Computed values

Compound & Space group & System & Theory & Median speed of heat-carrying phonons along the lowest-κ direction [km s⁻¹] & Median phonon lifetime (heat-carrying modes, minimum-κ direction) [ps] \\
\hline
CsVF4 & P2/c & evaluated at temperature T = 300 K & r2SCAN+U & 1.4 & 2.3 \\